| Crystal | Space group | Case | Method | Result |
|---|---|---|---|---|
| PtYSi | Pnma | Hf substituting for Y (HfY), 1 in 8 | r2SCAN | unit-cell parameter a 6.969 angstrom; cell length b 4.261 angstrom; lattice parameter c 7.408 angstrom; average distance from the dopant site to its 16 nearest neighbors 3.165 angstrom; volume change per atom -1.546 % |
| Sn₂TiO₆ | P4₂/mnm | Cl substituting for O (ClO) (site 2 of 2), 1 in 24 | r2SCAN | unit-cell parameter a 4.752 angstrom; lattice parameter c 9.508 angstrom; average distance from the dopant site to its 3 nearest neighbors 2.399 angstrom; volume change per atom 3.367 % |
| Ni₅Pd₄ | I4/mmm | - | PBEsol | unit-cell parameter a 7.754 angstrom; lattice parameter c 3.704 angstrom |
| VTi₂ZrN₄ | F222 | - | PBEsol | unit-cell parameter a 6.070 angstrom; cell length b 6.086 angstrom; lattice parameter c 8.525 angstrom |
| NaCNS | Pnma | Cl substituting for S, 1 in 8 | HSE06 | unit-cell parameter a 13.50 angstrom; cell length b 4.084 angstrom; lattice parameter c 5.706 angstrom; average distance from the dopant site to its nearest neighbor 2.150 angstrom; volume change per atom 0.302 % |
| Ti4WRu3 | P4/mmm | Mn substituting for Ti (8-fold site), 1 in 16 | r2SCAN | unit-cell parameter a 3.072 angstrom; lattice parameter c 12.49 angstrom; average distance from the dopant site to its 8 nearest neighbors 2.676 angstrom; volume change per atom -0.310 % |
| In₉LaCa₂ | P4/mmm | Cd substituting for In (CdIn) (site 4 of 4), 1 in 18 | r2SCAN | unit-cell parameter a 4.717 angstrom; lattice parameter c 14.05 angstrom; average distance from the dopant site to its 12 nearest neighbors 3.324 angstrom; volume change per atom -0.299 % |
| TiZrHf₂Si₈ | C222 | - | r2SCAN | unit-cell parameter a 8.531 angstrom; cell length b 8.828 angstrom; lattice parameter c 4.988 angstrom |
| SnGa₆AgCa₂ | P4̄m2 | - | r2SCAN | unit-cell parameter a 4.354 angstrom; lattice parameter c 10.98 angstrom |
| BaMg2AuSi | I4mm | - | r2SCAN | unit-cell parameter a 4.580 angstrom; lattice parameter c 11.67 angstrom; mass per unit volume 5.577 g cm⁻³; ⟨d_NN⟩ 2.846 angstrom; separation of the closest pair of atoms 2.603 angstrom |
| ZnWNb₆ | I4/mmm | - | r2SCAN | unit-cell parameter a 4.623 angstrom; lattice parameter c 12.98 angstrom |
| Al₃InSb₄ | I4̄2m | As substituting for Sb (AsSb), 25% As | HSE06 | unit-cell parameter a 6.142 angstrom; lattice parameter c 12.25 angstrom; average distance from the dopant site to its 4 nearest neighbors 2.537 angstrom; volume change per atom -5.724 % |